Mo3Si (space group Pm-3n), vacancy-mediated migration of zirconium, occupying the Mo lattice site, associated with a missing Mo atom by DFT-r2SCAN => Bader charge of Zr in the lowest-energy configuration 1.42 e, Zr magnetic moment in the lowest-energy configuration 0 μ_B, relaxation volume in the lowest-energy state -0.8 Å3, minimum Zr-Si distance in the ground state 2.69 Å, minimum Zr-Mo distance in the ground state 2.76 Å
wurtzite AlN (space group P63mc), scandium-hydrogen pair (Sc_Al–H_i), spin magnetic moments of 1 and 0 μB in charge states 0 and -1, respectively by DFT-HSE06 (remark: one charge is never the lowest (negative U); such values missed their lab check) => free-to-bound emission linewidth at 0 K (electron capture in charge state 0) 0.75 eV, luminescence band width at 0 K for capture of a hole by the defect with charge -1 0.58 eV
bare (1-102) surface of α-Al2O3, intact adsorbed acetic acid, surface concentration Γ = 0.82 nm⁻² by r²SCAN on r²SCAN+rVV10 geometries (remark: at best metastable, as a reacted form is lower) => adsorbate-induced VL shift vs. the surface before adsorption -0.21 eV
rhombohedral MoS2, bismuth dopant on a sulfur site (BiS), at the 3a Wyckoff position with 3 Mo nearest neighbours, average distance 2.40 Å by DFT-HSE06 => nearest-neighbor Bi-Mo distance (charge state -1) 2.79 Å, Bi displacement from the ideal lattice site, charge state -1 0.51 Å
fluorinated wurtzite ZnO(10-10), with 11.9 F per nm², Al atom (in C2H6Al; bonded to 2 C, and to F and O of the surface) of reacted AlMe2Cl (split into C2H6Al (on F, O and Zn) and Cl (on Zn)), coverage 0.75 per nm² by PBEsol ΔSCF on r²SCAN+rVV10 geometries (remark: its lab check passed, but had no case like this; the surface is metastable, as it has a lower form; its calibration, in a metal, may not carry over; other products may be lower) => EB(Al 2p3/2) (adsorbate-free surface E_vac = 0, calibrated to one experimental line) 79.80 eV
sinoite (Si2N2O), boron-nitrogen pair (BSi–NO), charge +1, spin 1/2, about C1 symmetry, nucleus: Si with 4 N at 1.66 to 1.77 Å, 1.75 Å from the atom with the most spin by DD-PBE0 on HSE06 geometries (remark: the isotropic part lacks core polarization) => A_iso(²⁹Si) 31.0 MHz, ²⁹Si anisotropic HFCC A_aniso (A∥ = A_iso + 2A_aniso) 2.08 MHz
nitrided SiO2 on the 4H-SiC{0001} faces, C atom (bonded to 1 H at 1.09 Å, 1 C at 1.70 Å and 2 Si at 1.85 Å; 4.1 Å from the defect's centre; 0.1 Å into the amorphous SiO2 from the interface at the Si face (0001) of 4H-SiC) at an O vacancy with added 2 H (charge +2; 1.3 Å into the amorphous SiO2 from the interface at the Si face (0001) of 4H-SiC) in a stack by PBEsol ΔSCF on HSE06 geometries (remark: atoms' shifts narrowly missed their lab check; one small model of the interface; a final state kept from drawing electrons into an empty level; includes this model's interface dipole) => shift in the carbon 1s core-electron binding energy from its mean inside the pristine 4H-SiC 2.49 eV, C 1s initial-state shift with respect to the average binding energy in the interior of the 4H-SiC without the defect 2.60 eV, final-state shift ΔE_final(C 1s) vs. the mean line inside defect-free 4H-SiC -0.11 eV
a 6-atom Fe cluster on monolayer MoSe2, unreacted with the surface by rev-vdW-DF2 (remark: the same calculation in r2SCAN+rVV10 missed its lab check; rests on an intact structure that is metastable against reacting with the surface; the flat form isn't level) => heaped or upright minus flat-lying energy difference -1.84 eV
single K atom on freestanding monolayer 1H-MoTe2 with a V_Mo defect, at its landing site by r²SCAN+rVV10 => Bader charge of K 0.87 e, Hirshfeld moment on K 0.02 μ_B, total magnetization 5 μ_B, r_min(K–Te) 3.41 Å
diamond(111), with one H on each top C atom, ordered monolayer of the alkene C6H12 (C-H* + R-CH=CH2 → C-CH2CH2R*, R = butyl), 4.56 molecules per nm², 1 per cell by rev-vdW-DF2 (remark: this kind of calculation missed its lab check; such changes were mostly too negative) => WF shift vs. uncoated substrate (flat-band vacuum-level step) -0.44 eV
InGaZnO4 in a low-density amorphous state at 5.24 g/cm³, In atom (neighbours O at 2.03, 2.03, 2.13, 2.14 and 2.63 Å; nearest metal In at 3.36 Å; 5.6 Å from the defect) at an O vacancy holding one H (charge 0; as H on metal; the missing O was bonded to 2 Ga and 1 Zn; nearest metals Ga at 1.8 Å, Ga at 1.8 Å, In at 3.0 Å, Zn at 3.1 Å and Zn at 4.0 Å) by LAK on r²SCAN geometries (remark: a learned potential made the glass; this form is never the stable one in HSE06) => Ns↑ − Ns↓ in the atom's PAW sphere 0.001 electrons, atomic p spin population (PAW sphere) -0.001 electrons, on-site d spin population (PAW sphere) 0.001 electrons
reaction 2 Ru(Me-amd)2(CO)2(g) + 9 SiH2Cl2(g) → Ru2Si3(s) + 6 SiHCl3(g) + 4 CH3NCCH2(g) + 4 HCN(g) + 4 CO(g) + 12 H2(g), Me-amd: N,N'-dimethylacetamidinate by optB88-vdW//rev-vdW-DF2 (remark: this method missed its lab check, putting depositions too far uphill) => ΔG at 200 °C with each gas at 1 bar -0.18 eV
zinc-blende BN, silicon-silicon pair (SiB–SiB), lowest-energy configuration for each charge state by DD-r²SCAN (remark: not checked against measurements) => P_min (q = 0), lowest principal value of the elastic dipole tensor Pij (P > 0 for expansion) 28.5 eV, intermediate eigenvalue of the elastic dipole tensor in charge state 0 (positive for lattice expansion) 40.2 eV, elastic dipole tensor, max. principal value (q = 0, > 0 for expansion) 41.3 eV
dangling bond on a germanium atom with two Ge and one O nearest neighbors, in the vicinity of the GeO2/Ge(001) interface, 0.9 Å into the Ge from interface 1, total charge 0, reaction: among the atoms of Ge-Cl + H2O, a step that breaks Ge-Cl and O-H and forms Ge-O, Ge-Cl, Ge-O and O-H by r²SCAN + transition-state theory with a kT/h prefactor (remark: one path at one site in one model; a more direct path may be much lower; may include a change elsewhere in the stack; more than one step, with one saddle converged; not checked against measurements) => log10 of the forward rate constant (s⁻¹) from the ZPE-corrected barrier at 125 °C 5.7, log10 of the forward rate constant (s⁻¹) from the ZPE-corrected barrier at 400 °C 8.9, log10 of the ZPE-corrected reverse rate constant in s⁻¹ at 125 °C 2.8, log10 of the ZPE-corrected reverse rate constant in s⁻¹ at 400 °C 7.1
GaAs(110) (clean surface), surface As atom (bonded to 3 Ga and As; 0.2 Å below the adsorbate-free surface's top heavy atom) beside reacted N2O (split into N2 (with no bond to the surface) and O (on Ga)), surface concentration Γ = 0.74 nm⁻² by r²SCAN on r²SCAN+rVV10 geometries (remark: other products may be lower) => Bader charge on As in the ground state -0.56 e, net Bader charge of the core-ionized arsenic atom, core-hole charge included -0.66 e
monoclinic HfO2 (space group P21/c), magnesium-zirconium pair (MgHf–ZrHf), charge -1, spin 1/2, about C1 symmetry, nucleus: Mg with 6 O at 2.02 to 2.24 Å, part of the defect, 2.17 Å from the atom with the most spin by DFT-HSE06 (remark: this charge is never the stable one; the isotropic part lacks core polarization) => isotropic hyperfine constant a(²⁵Mg) 1.96 MHz, ²⁵Mg axial hyperfine parameter b (A∥ = a + 2b) -0.25 MHz
a-In-Zn-O (cation ratio In:Zn = 1:3), O atom (of a hydroxyl; neighbours Zn at 2.01 Å (which has 4 O), Zn at 2.01 Å (5 O), Zn at 2.04 Å (4 O); H at 0.971 Å; 0.97 Å from the defect) at interstitial H (charge +1; as a hydroxyl; nearest metals Zn at 2.2 Å, Zn at 2.3 Å, Zn at 2.5 Å, Zn at 2.7 Å and Zn at 2.7 Å) by HSE06 ΔSCF on r²SCAN geometries (remark: a learned potential made the glass; without the cell's charged background, about 0.2 eV higher per unit of positive charge) => EB(O 1s) − ⟨EB(O 1s, defect-free film)⟩ 1.75 eV
amorphous As2Se3, one CH4 molecule, at one cell's bottleneck, centred 2.2 Å from the nearest atom of the undisturbed glass, closest contact H to As 2.57 Å, at the transition state by r²SCAN+rVV10 (remark: a learned potential made the glass; one of the path's saddles is unconfirmed, so the barrier may be too low; a lower path may be missing) => net charge of the molecule from Bader analysis -0.04 e, internuclear distance of the longest bond in the molecule 1.094 Å, maximum host-atom displacement 1.67 Å, glass strain energy 1.03 eV
SiO2(101) (α-cristobalite, 4.9 single silanols/nm²), band of the O-H stretch of OH bonded to Si (2 modes per cell) at the reacting site after the step O-MoOCl3* + H → O-MoOCl2* + HCl (earlier: MoOCl4 binds at O-H and loses Cl as HCl), 1.6 nm² supercell by rev-vdW-DF2 (remark: the product may have lower forms) => average length of the bonds undergoing the stretching vibration 0.976 Å
monoclinic ZrO2 (space group P21/c), Ga on Zr's site next to Hf on Zr's site, charge 0, spin 1/2, about C1 symmetry, nucleus: Zr with 7 O at 2.03 to 2.28 Å, 2.28 Å from the atom with the most spin by DFT-HSE06 (remark: a lower, rearranged state exists; the isotropic part is numerically unsure by about 3 MHz; the isotropic part lacks core polarization) => isotropic hyperfine parameter a for zirconium-91 9.75 MHz
gaseous Rh(chd), name: (1,3-cyclohexadiene)rhodium by G0W0@ωB97X-D3(BJ)//ωB97X-D3(BJ) (remark: not checked against measurements) => ionization energy of occupied level 19, counted from the highest, degenerate levels grouped 19.2 eV, ionization energy of occupied level 20, counted from the highest, degenerate levels grouped 19.9 eV, ionization energy of occupied level 21, counted from the highest, degenerate levels grouped 23.1 eV, ionization energy of occupied level 22, counted from the highest, degenerate levels grouped 23.6 eV, ionization energy of occupied level 23, counted from the highest, degenerate levels grouped 25.9 eV
clean (0001) surface of hexagonal La2O3, F atom (bonded to 3 La of the surface) of reacted ClF3 (split into ClF (on La) and 2 × F (on La)), surface concentration Γ = 0.83 nm⁻² by r²SCAN on r²SCAN+rVV10 geometries (remark: other products may be lower; a little less sure, as it converged slowly) => net Bader charge of the core-ionized fluorine atom, core-hole charge included -0.04 e, gain in QTAIM electron population of the adsorbate due to the core hole (exaggerates the charge transfer) 0.21
an O vacancy near the interface of Al2O3/SiO2 on Si(001), 2.6 Å into the amorphous SiO2 from interface 4, the lower (001) face of Si against SiO2, at a site bonded to 2 Si by HISS (remark: one site in one model; one charge is only metastable; the defect moves or rebonds away from this site; the same calculation in HSE06 missed its lab check) => Et − Ev (+1/0), Si -0.36 eV
Al (space group Fm-3m), randomly placed Sn atoms on Al sites, 5.8 per 100 lattice sites, atoms at rest, averaged over directions by r²SCAN + Kubo-Greenwood on PBEsol geometries => residual (zero-temperature) resistivity 2.2 uOhm cm, ρ_res/c (c = defect concentration) 0.38 μΩ cm per % of sites
diffusion of the N self-interstitial along the (10-11) twin boundary in WC-type TaN by RPBE (remark: not checked against measurements) => defect formation energy at the boundary minus that of the same defect in bulk TaN -3.58 eV
zinc-blende Si0.5Ge0.5 (space group F-43m), iridium dopant on a silicon site (IrSi), an ordered alloy, charge 0, spin 1/2, about C3v symmetry, nucleus: Ge with 4 Si at 2.40 Å, 5.99 Å from the atom with the most spin, mean of 3 alike by DFT-HSE06 => Voronoi atomic spin population ρ 0.021 electrons, Ns↑ − Ns↓ in the atom's PAW sphere 0.003 electrons, PAW-sphere p spin population of the atom 0.012 electrons, integrated d spin density inside the atomic PAW sphere 0.001 electrons
amorphous Ga-Zn oxide (Ga:Zn = 1:2), O atom (neighbours Ga at 1.84 Å (which has 4 O), Zn at 1.88 Å (4 O), Zn at 1.90 Å (4 O)), defect-free, quenched sample 5, 1 eV broadening, energy scale calibrated to ZnO's measured peak by r²SCAN with half a core hole (remark: such values missed their lab check; a learned potential made the glass) => leading-edge position of the O K-edge XAS at σ_abs = 0.25 Mb 532.33 eV, intensity-weighted mean energy of the O K-edge absorption (528–548 eV) 538.95 eV, O K-edge NEXAFS peak position (1st of 4) 535.1 eV, hν at the 2nd of 4 O K-edge absorption maxima 537.1 eV, E_peak (O K-edge absorption, peak 3 of 4) 539.8 eV, position of the 4th of 4 absorption peaks at the O K edge 546.1 eV
complex of one nitrogen vacancy and 2 hydrogen atoms near the interface of Al2O3 on Al0.25Ga0.75N(0001), distance from interface 1 1.5 Å, within Al0.25Ga0.75N, (0001) Ga-face in contact with Al2O3 by DFT-HSE06 (remark: one site in one model; a metastable level; the passivant doesn't stay bonded at the defect; the defect moves or rebonds away from this site; an unsure charge correction; its depth differs with its charge; this method missed its lab check) => ε(+5/+4) − E_VBM, Al0.25Ga0.75N 1.82 eV, ε(+4/+3) − E_VBM, Al0.25Ga0.75N 1.63 eV
antipolar orthorhombic (Pbca) HfO2 with Tb on 6.25% of the cation sites and compensating vacancies on 1.56% of the O sites, stress-free, one quasi-random Hf30Tb2O63 cell by DFT-PBEsol (remark: not checked against measurements) => shortest pseudocubic lattice parameter 5.025 Å, intermediate pseudo-cubic cell parameter 5.070 Å, longest edge of the pseudocubic cell 5.234 Å
MgO (space group Fm-3m), vacant magnesium site (VMg), spin magnetic moments of 1 and 0 μB in charge states -1 and -2, respectively by HISS + one-dimensional multiphonon theory with HSE06 coupling (remark: the carrier changes its orbital on the way; from an extrapolated curve; near or past the s-wave limit, so it only shows fast capture; such values missed their lab check badly, and real capture can be far faster) => direct MPE hole capture cross section at room temperature (initial charge -2) 7.3e-13 cm²
Si3≡Si• dangling bond near the SiO2/Si(001) interface, model 3, 0.8 Å into the Si from interface 2, total charge 0, reaction: Si• + HCl → Si-Cl + H by LC-ωPBE (remark: one path at one site in one model; the released atom ends up bonded, not free; may include a change elsewhere in the stack; not checked against measurements) => energy of the transition state with respect to the neutral dangling bond plus free HCl 1.67 eV, energy of the final state with respect to the neutral dangling bond plus free HCl 0.62 eV
orthorhombic (Pca2_1) Hf0.5Zr0.5O2(001) ferroelectric capacitor with Ti-terminated TiN(111) electrodes at zero bias, 8 cation planes thick, ordered alloy, rock-salt TiN strained to fit the film, abrupt single-domain model, polarization counted from cubic fluorite, with 1/2 O removed and 1/2 N added for each outermost cation at its top interface by LDA on r²SCAN+rVV10 geometries (remark: not checked against measurements) => shift in the average of the top and bottom electron barriers on switching the polarization from down to up -0.02 eV, Eup − E_down per unit area -0.08 J/m2